Simulation summary

compound & space group & system & method & 900 K Seebeck coefficient when doped to 1e+18 carriers per cubic centimeter [uV/K] & 900 K Seebeck coefficient when doped to 1e+19 carriers per cubic centimeter [uV/K] & 900 K Seebeck coefficient when doped to 1e+20 carriers per cubic centimeter [uV/K] & 900 K Seebeck coefficient when doped to 1e+21 carriers per cubic centimeter [uV/K] \\
\hline
LiErS$_{2}$ & #166 & conduction-band electrons & HSE06 & -653 & -455 & -261 & -100 \\
Ga$_{3}$O$_{3}$(PO$_{4}$) & #160 & hole carriers & HSE06 + spin-orbit coupling & 865 & 667 & 468 & 271 \\